Relaxed structures from a DFT study of these cases:
- a Si vacancy with added H near the interface of nitrided SiO2 on 4H-SiC(11-20)
- a Si vacancy near the interface of nitrided SiO2 on 4H-SiC(11-20)

They can include metastable forms and reference structures, such as a clean host or a free molecule. Learned potentials proposed many of the starting structures, and made any amorphous part.

A periodic cell (C68H5N12O60Si106, charge -2, net moment 1 μB), relaxed in HSE06:
251
Lattice="10.6618 0 0 0 10.0772 0 0.2082 1.0451 27.3764" pbc="T T T"
Si 2.634 0.167 0.624
C 2.722 2.129 0.581
Si 0.948 2.881 0.664
Si 9.952 5.386 0.703
Si 6.199 7.814 0.732
C 6.302 9.689 0.717
Si 8.012 0.404 0.75
Si 6.261 2.851 0.809
Si 4.591 5.282 0.805
Si 0.94 7.84 0.792
N 7.847 2.151 0.926
N 0.875 4.642 0.866
N 6.212 4.602 0.912
N 4.628 7.034 0.918
N 10.015 7.135 0.91
N 1.006 9.603 0.864
C 0.038 2.125 2.144
C 8.934 4.666 2.132
C 3.62 9.656 2.137
Si 0.077 0.235 2.191
Si 5.376 0.261 2.22
Si 3.58 2.742 2.224
Si 8.908 2.775 2.197
C 3.581 4.639 2.232
Si 1.817 5.27 2.223
Si 7.163 5.281 2.218
C 1.88 7.151 2.227
C 7.21 7.168 2.155
Si 3.65 7.748 2.225
Si 8.984 7.796 2.198
C 8.964 9.699 2.164
C 5.343 2.143 2.258
Si 2.719 0.216 3.728
C 2.689 2.115 3.734
Si 0.915 2.75 3.74
Si 9.822 5.282 3.744
Si 6.302 7.796 3.743
C 0.939 9.685 3.746
C 6.287 9.689 3.733
Si 8.069 0.246 3.752
C 8.062 2.149 3.758
Si 6.27 2.765 3.781
C 0.934 4.643 3.755
C 6.285 4.659 3.765
Si 4.496 5.272 3.78
C 4.521 7.173 3.769
C 9.834 7.182 3.753
Si 0.959 7.791 3.768
Si 0.059 0.237 5.298
Si 5.395 0.238 5.288
C 0.047 2.131 5.277
C 5.379 2.133 5.29
Si 3.599 2.749 5.29
Si 8.936 2.76 5.307
C 3.604 4.638 5.292
C 8.939 4.649 5.276
Si 1.827 5.272 5.3
Si 7.164 5.283 5.306
C 1.845 7.168 5.285
C 7.18 7.175 5.263
Si 3.623 7.794 5.302
Si 8.951 7.797 5.299
C 3.615 9.684 5.264
C 8.946 9.687 5.279
C 2.713 2.13 6.817
C 8.046 2.135 6.828
Si 0.939 2.755 6.829
Si 6.269 2.76 6.838
C 0.941 4.643 6.821
C 6.277 4.648 6.825
Si 4.502 5.276 6.837
Si 9.829 5.281 6.833
C 4.51 7.17 6.816
C 9.84 7.173 6.816
Si 0.953 7.793 6.831
Si 6.286 7.798 6.815
C 0.948 9.683 6.824
C 6.277 9.686 6.807
Si 2.724 10.313 6.827
Si 8.053 10.316 6.834
C 5.379 2.127 8.346
C 1.855 7.17 8.336
C 7.166 7.181 8.315
C 3.614 9.684 8.35
C 10.71 2.131 8.351
Si 3.609 2.755 8.37
Si 8.932 2.758 8.383
C 3.608 4.644 8.353
C 8.937 4.647 8.356
Si 1.836 5.277 8.365
Si 7.163 5.296 8.38
Si 3.629 7.793 8.368
Si 8.94 7.791 8.369
C 8.944 9.684 8.354
Si 5.395 10.309 8.368
Si 10.716 10.313 8.379
C 2.71 2.13 9.895
C 8.042 2.13 9.905
Si 0.935 2.751 9.901
Si 6.261 2.763 9.894
C 0.94 4.64 9.883
C 6.271 4.636 9.884
Si 4.512 5.279 9.898
Si 9.821 5.286 9.908
C 4.52 7.171 9.884
C 9.867 7.175 9.869
Si 0.959 7.793 9.877
Si 6.317 7.779 9.934
C 0.952 9.683 9.907
C 6.282 9.68 9.876
Si 2.728 10.313 9.908
Si 8.049 10.307 9.914
C 7.26 7.101 11.288
C 10.712 2.117 11.423
C 5.37 2.157 11.395
Si 3.604 2.762 11.438
C 3.62 4.645 11.414
C 8.937 4.621 11.436
Si 1.845 5.272 11.413
Si 7.164 5.322 11.424
C 1.853 7.176 11.382
Si 3.647 7.806 11.427
Si 8.919 7.778 11.417
C 3.614 9.698 11.433
C 8.942 9.682 11.433
Si 5.426 10.309 11.447
Si 8.927 2.742 11.465
Si 10.707 10.296 11.467
Si 9.851 5.281 12.934
C 9.903 7.163 12.932
Si 1.001 7.783 12.942
C 6.281 9.83 12.943
C 2.672 2.142 13.016
C 8.047 2.133 13.03
Si 0.902 2.716 12.985
Si 6.254 2.747 12.969
C 0.941 4.623 12.952
C 6.281 4.654 13.005
Si 4.5 5.277 12.973
C 4.375 7.112 12.985
Si 2.716 10.333 12.979
Si 8.018 10.271 12.996
C 0.959 9.672 13.057
H 6.743 7.569 13.858
N 2.014 7.113 14.226
N 10.597 1.997 14.302
N 5.217 2.182 14.271
N 3.497 4.619 14.294
N 9.021 9.568 14.335
Si 5.365 10.472 14.315
Si 3.649 2.879 14.444
Si 1.904 5.372 14.372
Si 8.976 7.804 14.424
Si 9.016 2.762 14.501
C 9.03 4.657 14.535
Si 7.262 5.351 14.454
N 7.414 7.075 14.451
Si 3.598 7.854 14.46
C 3.651 9.71 14.466
Si 10.593 10.324 14.525
H 3.129 10.078 15.356
O 6.303 10.167 15.605
O 0.96 5.128 15.707
O 9.761 7.115 15.72
H 8.456 2.27 15.782
O 6.49 4.836 15.802
Si 10.027 5.502 15.87
O 4.157 7.346 15.911
O 3.123 2.53 15.982
O 0.441 9.921 16.074
O 4.165 4.677 17.122
Si 5.753 5.024 17.192
Si 6.383 10.016 17.157
Si 3.336 3.322 17.38
O 9.587 5.076 17.386
Si 4.654 7.582 17.412
O 7.77 9.344 17.593
O 5.85 6.541 17.731
O 5.159 9.094 17.663
Si 0.539 9.972 17.689
O 6.419 1.382 17.847
O 1.921 3.589 18.096
O 0.44 1.435 18.15
O 6.395 3.998 18.265
O 1.944 9.393 18.26
O 4.212 2.499 18.488
O 3.464 7.321 18.488
O 10.079 9.18 18.575
Si 5.813 2.568 18.714
Si 0.963 2.674 19.009
Si 9.896 5.029 18.953
Si 8.526 9.306 18.999
O 0.46 6.032 19.328
Si 2.753 8.492 19.327
O 10.329 3.543 19.428
O 7.914 8.046 19.81
O 8.643 5.507 19.882
O 8.256 10.601 19.955
O 3.918 9.331 20.072
O 6.276 2.351 20.241
O 1.807 2.196 20.306
O 1.808 7.891 20.508
Si 0.677 6.777 20.742
Si 8.454 6.868 20.749
Si 7.189 1.226 20.951
O 9.919 7.388 21.238
Si 4.552 9.793 21.47
O 6.132 10.169 21.459
Si 2.35 1.851 21.763
O 3.734 1.044 21.86
O 1.044 5.711 21.916
O 7.483 6.622 22.015
O 8.041 1.982 22.115
O 1.175 0.994 22.492
O 4.312 8.599 22.536
O 2.666 3.171 22.652
O 9.68 4.127 22.667
O 7.004 4.235 22.949
Si 8.32 3.285 23.038
Si 0.184 5.163 23.174
Si 6.854 5.816 23.281
O 5.318 6.329 23.544
Si 4.942 7.901 23.84
O 10.193 6.373 23.994
O 6.394 8.543 24.069
Si 1.024 10.859 24.084
Si 2.323 3.4 24.214
O 1.205 4.545 24.252
O 1.903 9.601 24.539
O 10.137 10.74 24.454
O 8.571 2.787 24.564
O 7.703 6.003 24.657
O 1.652 2.07 24.834
O 7.563 10.526 25.017
O 3.6 3.756 25.115
Si 9.105 6.67 25.13
O 3.999 8.238 25.124
O 8.886 8.267 25.059
Si 8.888 1.343 25.205
Si 7.431 8.94 25.213
Si 2.846 9.182 25.783
O 9.54 6.136 26.59
O 6.903 8.412 26.632
O 3.388 10.496 26.624
Si 4.043 3.995 26.651
O 9.153 1.334 26.787
O 5.594 3.476 26.849
H 0.424 3.621 26.797
O 1.886 8.377 26.801
O 4.117 5.621 26.866
H 5.971 11.082 27.204

A periodic cell (C68H5N12O60Si106, charge -3), relaxed in HSE06:
251
Lattice="10.6618 0 0 0 10.0772 0 0.2082 1.0451 27.3764" pbc="T T T"
Si 2.633 0.168 0.625
C 2.72 2.131 0.58
Si 0.945 2.882 0.665
Si 9.95 5.388 0.705
Si 6.198 7.816 0.732
C 6.3 9.691 0.713
Si 8.01 0.407 0.751
Si 6.259 2.853 0.809
Si 4.589 5.284 0.806
Si 0.94 7.841 0.793
N 7.845 2.154 0.923
N 0.874 4.644 0.864
N 6.21 4.604 0.909
N 4.626 7.036 0.914
N 10.014 7.137 0.906
N 1.005 9.604 0.861
C 0.035 2.127 2.142
C 8.932 4.668 2.13
C 3.618 9.657 2.134
Si 0.075 0.237 2.192
Si 5.375 0.263 2.22
Si 3.578 2.744 2.226
Si 8.905 2.777 2.199
C 3.579 4.641 2.231
Si 1.815 5.271 2.225
Si 7.161 5.283 2.218
C 1.879 7.152 2.225
C 7.209 7.17 2.15
Si 3.649 7.75 2.226
Si 8.983 7.797 2.198
C 8.962 9.701 2.161
C 5.34 2.145 2.255
Si 2.717 0.218 3.73
C 2.687 2.117 3.731
Si 0.913 2.751 3.743
Si 9.82 5.284 3.747
C 9.833 7.185 3.749
Si 6.3 7.799 3.742
C 0.937 9.687 3.743
C 6.285 9.691 3.728
Si 8.067 0.248 3.753
C 8.059 2.151 3.755
Si 6.267 2.768 3.782
C 0.932 4.644 3.753
C 6.284 4.661 3.762
Si 4.494 5.274 3.782
C 4.52 7.175 3.766
Si 0.958 7.793 3.77
Si 0.057 0.239 5.301
Si 5.393 0.241 5.289
C 0.044 2.133 5.275
C 5.376 2.136 5.285
Si 3.596 2.751 5.293
Si 8.933 2.762 5.31
C 3.602 4.641 5.29
C 8.937 4.652 5.273
Si 1.825 5.274 5.304
Si 7.162 5.285 5.309
C 1.843 7.17 5.282
C 7.179 7.178 5.255
Si 3.621 7.796 5.305
Si 8.95 7.799 5.301
C 3.613 9.686 5.26
C 8.944 9.689 5.276
C 2.71 2.131 6.813
C 8.043 2.138 6.825
Si 0.935 2.757 6.833
Si 6.267 2.763 6.84
C 0.938 4.645 6.819
C 6.275 4.651 6.822
Si 4.5 5.278 6.842
Si 9.826 5.283 6.839
C 4.509 7.173 6.813
C 9.838 7.175 6.812
Si 0.951 7.795 6.836
Si 6.285 7.801 6.812
C 0.946 9.685 6.821
C 6.275 9.689 6.799
Si 2.722 10.315 6.83
Si 8.051 10.318 6.838
C 5.376 2.129 8.338
C 10.706 2.132 8.348
C 1.856 7.171 8.333
C 7.164 7.185 8.3
C 3.612 9.686 8.346
Si 3.607 2.758 8.374
Si 8.928 2.761 8.389
C 3.605 4.646 8.351
C 8.934 4.649 8.354
Si 1.833 5.278 8.371
Si 7.16 5.302 8.387
Si 3.629 7.795 8.375
Si 8.94 7.792 8.377
C 8.942 9.686 8.351
Si 5.394 10.312 8.368
Si 10.713 10.314 8.384
C 2.706 2.132 9.891
C 8.037 2.131 9.903
Si 0.931 2.752 9.905
Si 6.257 2.77 9.895
C 0.935 4.64 9.881
C 6.267 4.639 9.88
Si 4.511 5.281 9.906
Si 9.815 5.29 9.918
C 4.516 7.174 9.886
C 9.873 7.177 9.864
Si 0.96 7.792 9.884
Si 6.318 7.782 9.931
C 0.951 9.683 9.904
C 6.279 9.684 9.866
Si 2.725 10.314 9.913
Si 8.046 10.309 9.921
C 7.274 7.094 11.249
C 10.708 2.113 11.418
C 5.362 2.168 11.384
Si 3.601 2.77 11.44
C 8.933 4.617 11.435
C 3.613 4.652 11.417
Si 1.838 5.271 11.42
Si 7.161 5.326 11.437
C 1.85 7.174 11.388
Si 3.637 7.797 11.444
Si 8.915 7.773 11.429
C 3.61 9.696 11.429
C 8.94 9.68 11.429
Si 5.424 10.323 11.441
Si 8.922 2.743 11.474
Si 10.702 10.291 11.471
C 0.933 4.618 12.948
Si 9.836 5.281 12.946
C 9.878 7.159 12.935
C 6.281 9.864 12.92
C 2.666 2.139 13.009
C 8.05 2.133 13.031
Si 0.895 2.712 12.987
Si 6.257 2.758 12.97
C 6.281 4.657 13.008
Si 4.51 5.286 12.983
C 4.481 7.145 12.99
H 5.521 7.506 12.972
Si 0.972 7.771 12.952
Si 2.71 10.327 12.979
Si 8.017 10.263 13.008
C 0.953 9.663 13.053
N 2.001 7.098 14.212
N 10.598 1.982 14.297
N 5.204 2.181 14.257
N 3.489 4.621 14.288
N 9.011 9.562 14.338
Si 5.364 10.469 14.296
Si 3.645 2.881 14.433
Si 1.893 5.366 14.372
Si 3.582 7.825 14.438
Si 9.021 2.766 14.504
C 9.043 4.641 14.538
Si 7.27 5.418 14.48
Si 8.89 7.765 14.457
C 3.652 9.691 14.455
Si 10.573 10.308 14.518
N 7.404 7.059 14.567
H 3.134 10.059 15.348
O 6.296 10.206 15.601
O 0.972 5.1 15.713
O 9.864 7.139 15.704
H 8.466 2.257 15.782
O 6.478 4.749 15.782
Si 10.038 5.521 15.851
O 4.106 7.325 15.911
O 3.115 2.524 15.973
O 0.442 9.924 16.075
O 4.161 4.665 17.127
Si 6.384 10 17.141
Si 5.76 4.994 17.162
Si 3.331 3.313 17.367
O 9.592 5.09 17.38
Si 4.659 7.552 17.386
O 5.171 9.063 17.644
O 7.778 9.342 17.584
O 5.853 6.512 17.706
Si 0.54 9.959 17.68
O 6.408 1.344 17.884
O 1.919 3.582 18.095
O 0.442 1.417 18.167
O 6.385 3.979 18.268
O 1.945 9.377 18.257
O 4.199 2.482 18.482
O 3.487 7.306 18.496
O 10.083 9.173 18.584
Si 5.8 2.553 18.71
Si 9.9 5.029 18.936
Si 0.959 2.67 19.002
Si 8.527 9.306 18.988
O 0.469 6.024 19.331
Si 2.765 8.479 19.314
O 10.327 3.542 19.423
O 7.917 8.05 19.814
O 8.654 5.506 19.884
O 8.256 10.598 19.956
O 3.921 9.333 20.065
O 6.259 2.348 20.247
O 1.801 2.205 20.312
O 1.823 7.884 20.507
Si 0.686 6.776 20.736
Si 8.464 6.869 20.741
Si 7.184 1.225 20.94
O 9.928 7.387 21.239
Si 4.552 9.793 21.46
O 6.132 10.167 21.464
Si 2.35 1.851 21.758
O 3.73 1.04 21.862
O 1.052 5.714 21.921
O 7.494 6.624 22.014
O 8.039 1.982 22.109
O 1.174 0.998 22.495
O 4.311 8.6 22.533
O 2.67 3.168 22.657
O 9.679 4.129 22.666
O 7.004 4.237 22.947
Si 8.319 3.284 23.028
Si 0.185 5.165 23.17
Si 6.859 5.82 23.274
O 5.322 6.331 23.539
Si 4.942 7.903 23.833
O 10.195 6.372 23.996
O 6.393 8.546 24.068
Si 1.024 10.86 24.085
Si 2.322 3.399 24.214
O 1.201 4.541 24.251
O 1.903 9.601 24.539
O 10.138 10.74 24.456
O 8.57 2.787 24.557
O 7.702 6.005 24.655
O 1.652 2.069 24.838
O 7.564 10.526 25.013
O 3.598 3.759 25.116
Si 9.105 6.67 25.129
O 3.999 8.239 25.12
O 8.885 8.268 25.057
Si 8.887 1.346 25.202
Si 7.43 8.941 25.211
Si 2.847 9.183 25.783
O 9.538 6.137 26.589
O 6.901 8.415 26.629
O 3.388 10.497 26.622
Si 4.04 3.998 26.652
O 9.149 1.339 26.784
O 5.592 3.479 26.846
H 0.424 3.622 26.796
O 1.886 8.378 26.799
O 4.115 5.623 26.864
H 5.97 11.084 27.201

A periodic cell (C68H5N12O60Si106, charge -1, net moment 2 μB), relaxed in HSE06:
251
Lattice="10.6618 0 0 0 10.0772 0 0.2082 1.0451 27.3764" pbc="T T T"
Si 2.632 0.167 0.619
C 2.72 2.129 0.582
Si 8.011 0.404 0.745
Si 0.947 2.881 0.66
Si 9.95 5.386 0.699
Si 6.198 7.814 0.731
C 6.3 9.689 0.718
Si 6.26 2.851 0.806
Si 4.589 5.282 0.802
Si 0.938 7.84 0.79
N 7.844 2.151 0.93
N 0.872 4.642 0.87
N 6.209 4.602 0.917
N 4.628 7.033 0.924
N 10.014 7.134 0.916
N 1.005 9.602 0.868
C 0.036 2.125 2.145
C 8.932 4.666 2.135
C 3.617 9.656 2.139
Si 0.074 0.236 2.188
Si 5.373 0.261 2.217
Si 3.578 2.742 2.22
Si 8.906 2.775 2.194
C 3.579 4.639 2.235
Si 1.815 5.271 2.22
Si 7.162 5.281 2.216
C 1.877 7.151 2.231
C 7.207 7.168 2.163
Si 3.648 7.749 2.224
Si 8.982 7.796 2.196
C 8.961 9.699 2.167
C 5.341 2.143 2.261
Si 2.716 0.216 3.722
Si 8.067 0.246 3.746
C 2.687 2.115 3.736
Si 0.913 2.749 3.736
Si 9.819 5.281 3.739
Si 6.299 7.796 3.743
C 0.936 9.684 3.749
C 6.284 9.688 3.736
C 8.059 2.149 3.76
Si 6.268 2.765 3.777
C 0.931 4.642 3.757
C 6.282 4.659 3.768
Si 4.493 5.272 3.776
C 4.518 7.173 3.774
C 9.831 7.182 3.757
Si 0.957 7.791 3.765
Si 0.057 0.237 5.293
Si 5.391 0.238 5.28
C 0.044 2.131 5.28
C 5.376 2.132 5.292
Si 3.595 2.748 5.285
Si 8.934 2.759 5.301
C 3.601 4.638 5.294
C 8.937 4.649 5.278
Si 1.824 5.271 5.295
Si 7.163 5.281 5.301
C 1.841 7.168 5.29
C 7.176 7.175 5.275
Si 3.619 7.794 5.299
Si 8.949 7.798 5.295
C 3.611 9.684 5.266
C 8.943 9.687 5.282
C 2.711 2.131 6.819
C 8.043 2.135 6.83
Si 0.935 2.755 6.824
Si 6.266 2.76 6.83
C 0.938 4.643 6.823
C 6.272 4.648 6.826
Si 4.496 5.275 6.832
Si 9.828 5.279 6.826
C 4.505 7.171 6.824
C 9.835 7.172 6.821
Si 0.949 7.794 6.827
Si 6.279 7.798 6.813
C 0.944 9.683 6.826
C 6.275 9.685 6.809
Si 2.718 10.315 6.819
Si 8.051 10.317 6.827
C 5.375 2.132 8.348
C 1.844 7.17 8.344
C 7.168 7.175 8.333
Si 5.385 10.318 8.347
C 10.707 2.13 8.354
Si 3.601 2.757 8.366
Si 8.931 2.756 8.375
C 3.605 4.646 8.356
C 8.936 4.645 8.356
Si 1.829 5.275 8.362
Si 7.162 5.282 8.367
Si 3.616 7.795 8.364
Si 8.946 7.793 8.363
C 3.608 9.686 8.35
C 8.941 9.684 8.358
Si 10.715 10.314 8.375
C 2.706 2.132 9.9
C 8.038 2.129 9.907
Si 0.929 2.752 9.9
Si 6.262 2.765 9.885
C 0.936 4.639 9.886
C 6.272 4.642 9.885
Si 4.502 5.277 9.896
Si 9.822 5.273 9.905
C 4.51 7.175 9.891
C 9.852 7.168 9.874
Si 0.959 7.791 9.884
Si 6.276 7.806 9.882
C 0.947 9.681 9.911
C 6.274 9.689 9.87
Si 2.718 10.316 9.901
Si 8.054 10.312 9.908
C 7.295 7.096 11.239
C 10.706 2.12 11.427
C 5.368 2.17 11.402
Si 3.585 2.773 11.445
C 8.932 4.622 11.438
C 3.613 4.654 11.417
Si 1.834 5.269 11.419
Si 7.156 5.263 11.444
C 1.852 7.174 11.391
Si 3.626 7.798 11.436
Si 8.989 7.795 11.442
C 3.607 9.698 11.434
C 8.947 9.684 11.437
Si 5.38 10.347 11.382
Si 8.923 2.738 11.464
Si 10.722 10.302 11.474
C 9.911 7.164 12.937
C 6.29 9.961 12.92
C 2.667 2.146 13.02
C 8.028 2.131 13.035
Si 0.891 2.719 12.996
Si 6.25 2.782 12.975
C 0.935 4.622 12.953
C 6.269 4.669 13.002
Si 4.488 5.291 12.979
Si 9.844 5.282 12.954
C 4.485 7.159 12.982
H 5.536 7.477 13.005
Si 0.999 7.782 12.956
Si 2.711 10.339 12.988
Si 8.096 10.28 13.02
C 0.962 9.673 13.062
N 2.013 7.106 14.217
N 10.586 1.991 14.3
N 5.208 2.189 14.261
N 3.487 4.631 14.287
N 9.031 9.568 14.34
Si 1.887 5.374 14.384
N 7.401 7.101 14.36
Si 8.915 7.774 14.435
Si 5.334 10.51 14.377
Si 9.012 2.773 14.525
Si 3.631 2.895 14.451
C 9.028 4.653 14.536
Si 7.267 5.444 14.453
Si 3.591 7.824 14.455
C 3.656 9.695 14.463
Si 10.6 10.319 14.547
H 3.134 10.047 15.362
O 6.329 10.161 15.589
O 0.955 5.121 15.711
O 9.797 7.131 15.708
H 8.442 2.259 15.79
O 6.469 4.852 15.764
Si 10.02 5.516 15.878
O 4.142 7.328 15.901
O 3.126 2.532 15.98
O 0.458 9.92 16.077
O 4.166 4.675 17.106
Si 5.757 5.025 17.169
Si 6.392 10.004 17.157
Si 3.338 3.326 17.388
O 9.576 5.085 17.387
Si 4.648 7.572 17.403
O 5.15 9.091 17.622
O 7.774 9.335 17.592
O 5.85 6.539 17.716
Si 0.547 9.97 17.701
O 6.411 1.381 17.815
O 0.441 1.436 18.141
O 1.919 3.587 18.091
O 6.405 3.99 18.229
O 1.953 9.396 18.264
O 4.219 2.499 18.483
O 3.46 7.316 18.475
O 10.081 9.175 18.57
Si 5.823 2.567 18.7
Si 0.958 2.674 19.009
Si 9.89 5.031 18.957
Si 8.53 9.3 19.004
O 0.457 6.03 19.327
Si 2.76 8.484 19.331
O 10.322 3.542 19.416
O 7.914 8.043 19.81
O 8.638 5.506 19.885
O 8.259 10.601 19.947
O 3.939 9.31 20.064
O 6.292 2.35 20.221
O 1.801 2.196 20.303
O 1.811 7.885 20.506
Si 0.678 6.774 20.744
Si 8.454 6.867 20.756
Si 7.195 1.226 20.948
O 9.92 7.388 21.238
Si 4.558 9.789 21.466
O 6.136 10.172 21.453
O 3.732 1.039 21.837
Si 2.349 1.847 21.759
O 1.045 5.707 21.916
O 7.483 6.623 22.02
O 8.044 1.982 22.111
O 1.177 0.989 22.49
O 4.315 8.603 22.54
O 2.669 3.165 22.65
O 9.681 4.124 22.667
O 7.004 4.233 22.948
Si 8.32 3.284 23.037
Si 0.185 5.159 23.175
Si 6.852 5.813 23.283
O 5.317 6.327 23.547
Si 4.943 7.899 23.841
O 10.195 6.369 23.997
O 6.394 8.542 24.075
Si 1.023 10.855 24.082
Si 2.324 3.395 24.21
O 1.207 4.54 24.252
O 1.9 9.596 24.541
O 10.137 10.737 24.455
O 8.569 2.784 24.564
O 7.7 5.999 24.661
O 1.655 2.064 24.834
O 7.563 10.523 25.031
O 3.6 3.752 25.114
Si 9.104 6.665 25.127
O 4.001 8.235 25.129
O 8.888 8.263 25.066
Si 8.889 1.342 25.204
Si 7.433 8.936 25.216
Si 2.846 9.178 25.78
Si 4.042 3.994 26.645
O 9.537 6.132 26.593
O 6.907 8.407 26.639
O 3.387 10.492 26.628
O 9.157 1.336 26.789
H 0.418 3.622 26.797
O 1.888 8.374 26.806
O 5.592 3.475 26.852
O 4.114 5.619 26.868
H 5.97 11.079 27.205
